Calculated properties

Calculations on the (110) face of strontium zirconium oxide SrZrO3 (space group #15) (film thickness 11.1 Å) with HSE12 yield a CBM depth below vacuum of 1.94 eV.
Calculations on the (010) face of rubidium strontium tin selenide Rb2SrSn2Se4 (space group #12) (film thickness 6.3 Å) with HISS yield a CBM depth below vacuum of 2.57 eV.
Calculations on the (010) face of Zn5SSe2Te2 (space group #8) (film thickness 4.1 Å) with r²SCAN yield a CBM depth below vacuum of 2.92 eV.
With PBEsol, we obtain for the (11-20) face of lead cadmium telluride Pb2CdTe3 (space group #164) (film thickness 11.1 Å) a CBM depth below vacuum of 4.18 eV.
Calculations on the (100) face of SnGeSSe (space group #59) (film thickness 4.0 Å) with LDA yield a CBM depth below vacuum of 3.88 eV.
With PBEsol, we obtain for the (100) face of cesium ytterbium chloride Cs2YbCl4 (space group #139) (film thickness 10.6 Å) a CBM depth below vacuum of 1.36 eV.
Calculations on a sheet of BiAs3S6 (space group P21/m) (2 layers) with r2SCAN+D3(BJ) yield a CBM depth below vacuum of 4.40 eV.
Calculations on a (100) film of MgBa2AsSb (film thickness ~10 Å, plane indexed on the ordered lattice, Sr replacing the outermost Ba atoms) with PBEsol+D3(BJ) yield a CBM depth below vacuum of 2.41 eV.